Simulation summary

Calculations on the etch step (*NH)SiF(CH3)2 + HCl(g) → *NH2 + SiClF(CH3)2(g) (HCl breaking the last Si-N back bond) on hydroxylated (101) face of α-cristobalite (SiO$_{2}$) bearing 4.9 Q³ silanols per nm² (periodic slab with a lateral area of 1.63 nm²) with r2SCAN+rVV10 (remark: this method missed its lab check on barriers; a higher saddle may lie on the way; the saddle covers only a later part of the step; the saddle covers only part of the step) yield an activation energy of the reverse reaction starting from the adsorbed products of 0.68 eV.